DFT results

MgSc2Pd3 [No. 123] by MACE-MPA-0 (machine-learned potential) → minimum optical phonon frequency ω_min at the Γ point (imaginary modes negative) 77.20 cm^-1
HfZrC [No. 156], substitutional N impurity at the C site, substituted fraction x = 1/9 by vdW-DF2 (remark: doubtful: it includes the strain energy of another functional's geometry) → substitution energy E_sub -1.91 eV
Cd5Zn2S7 [No. 1] by r²SCAN+rVV10 → theoretical maximum gap around the Fermi energy 1.708 eV, theoretical E_LUMO − E_HOMO 1.708 eV
Hf3PtAl3Ge2(10-10) surface [No. 189], t_film = 5.9 Å by GGA-PBEsol → density of electronic states g(E) within roughly 0.2 eV on either side of the Fermi level 0.636 states/eV per atom
Sc4Ge2N [No. 139] by GGA-PBEsol → density of electronic states g(E) within roughly 0.4 eV on either side of the Fermi level 0.642 states/eV per atom
KTlLiRhF6 [F-43m] by GGA-PBEsol → vL (polycrystal) 3.757 km s⁻¹, aggregate shear-wave velocity VS 1.921 km s⁻¹, Debye temperature from elastic wave velocities 269.7 K
Cd3SSeTe [No. 186], substitutional Br impurity at the S site, substituted fraction x = 1/6 by AM05 → theoretical E_LUMO − E_HOMO 0.000 eV
Sc3Ir2Ga4, (001) thin film, film thickness ~14 Å, plane indexed on the ordered lattice, Zn replacing the outermost Ga atoms by r2SCAN meta-GGA → work function 3.91 eV